Computed values

An O atom (neighbours Zn at 1.87 Å (which has 3 O), Ga at 1.94 Å (5 O), In at 2.18 Å (6 O), Ga at 2.20 Å (5 O); 2.79 Å from the defect) at an O vacancy (charge +2; the missing O was bonded to 1 Ga and 2 Zn; nearest metals Zn at 2.2 Å, Zn at 2.4 Å, Ga at 2.5 Å, Ga at 2.7 Å and Ga at 2.7 Å) in amorphous InGaZnO4 (cooled at 270 K/ps) (1 eV broadening, energy scale calibrated to ZnO's measured peak) was studied in r2SCAN with half a core hole (remark: such values missed their lab check; a learned potential made the glass; includes a lasting rearrangement of the glass), where its leading-edge position of the O K-edge XAS at σ$_{abs}$ = 0.25 Mb equals 532.20 eV, its normalized first moment of the O K-edge XAS spectrum over 528–548 eV equals 538.71 eV, its O K-edge NEXAFS peak position (1st of 3) equals 536.5 eV, its position of the 2nd of 3 oxygen K-edge absorption peaks equals 538.6 eV and its O K-edge XANES peak position (peak 3 of 3) equals 541.8 eV.
Within r2SCAN with half a core hole, an O atom (neighbours Ga at 1.79 Å (which has 4 O), Zn at 1.96 Å (4 O), Zn at 1.99 Å (4 O)) in a-GaZnO (Ga:Zn = 1:1) (pristine, quenched model 4, 1 eV broadening, energies calibrated against the measured ZnO peak) (remark: such values missed their lab check; a learned potential made the glass) is found to have a leading-edge position of the O K-edge XAS at σ$_{abs}$ = 0.25 Mb of 532.00 eV, a normalized first moment of the O K-edge XAS spectrum over 528–548 eV of 538.91 eV, an O K-edge NEXAFS peak position (1st of 3) of 535.2 eV, a position of the 2nd of 3 oxygen K-edge absorption peaks of 538.3 eV and an O K-edge XANES peak position (peak 3 of 3) of 543.6 eV.